Calculated properties

formula, system, functional, remark, total electron-impact ionization cross section at the peak [Å²], electron energy at the ionization cross section maximum [eV]
gaseous CBr2I2, name: dibromodiiodomethane, binary-encounter-Bethe (BEB) theory on Hartree-Fock orbitals with an ωB97M-V threshold, not checked against measurements, 19.4, 60